Calculations on the (110) surface of Zr2Pt2GaBi (I-42d) (11.2 Å film) with HSEsol+SOC (remark: doubtful: it includes the strain energy of another functional's geometry) yield a surface energy of 1.85 J/m2.
Calculations on the (010) surface of YO2 (C2/m) (3.7 Å film) with LDA (remark: doubtful: it includes the strain energy of another functional's geometry) yield a surface energy of 1.41 J/m2.